First-principles data

crystal & space group & case & method & result \\
\hline
cubic IrO2 & Pa-3 & Br substitutional on O, 12.5% Br substitution & LDA & density of states within about 0.4 eV of the Fermi energy 0.634 states/eV per atom \\
cubic MnCrNb2 & Fm-3m & neutral Nb-on-Cr antisite, 32-atom cell, μi = μi(pure element) & r²SCAN & E_f 0.40 eV \\
rhombohedral Hf2FeLiO6 & R3 & - & PBEsol+DMFT & highest long-lived on-site d-electron moment in the paramagnetic (PM) phase 4.720 Bohr magnetons; largest instantaneous d-shell moment m_inst 4.746 Bohr magnetons \\
Hf2NbZr3GeSi2 & Amm2 & - & PET-MAD-S 1.6 (machine-learned potential) & heat of formation -0.61 eV/atom \\
monoclinic NbGdO4 & P2/c & (010) face, film thickness 10.9 Å & HSE06 & IP 8.01 eV \\
tetragonal K2AsOF5 & I4mm & - & SevenNet-l3i5 (machine-learned potential) & bulk elastic modulus 16 GPa \\
monoclinic SnHgAg2S2Te2 & C2 & - & HSE06 & computed width of the largest electronic gap close to EF 0.617 eV; computed gap between the highest occupied and lowest unoccupied levels 0.617 eV \\
monoclinic InRbP & C2/m & (010) face, film thickness 4.2 Å & r²SCAN & computed minimum direct band gap 0.693 eV \\
orthorhombic FeCr2 & Fmmm & - & vdW-DF & magnetic moment 0.61 Bohr magnetons per atom \\
hexagonal SnPd2Ca & P63/mmc & - & HSE06 & density of states within about 0.4 eV of the Fermi energy 0.398 states/eV per atom \\
monoclinic Ac4Mg4Ge4IBr3 & Pm & - & rev-vdW-DF2 & orientationally averaged effective hole mass (harmonic average) 0.542 m₀; enthalpy of mixing ΔH_mix from the R-3m end members MgAcGeBr and MgAcGeI 1.904 meV atom⁻¹ \\
YRhBC & P4/nmm & - & HSE06 & density of states within about 0.4 eV of the Fermi energy 0.316 states/eV per atom \\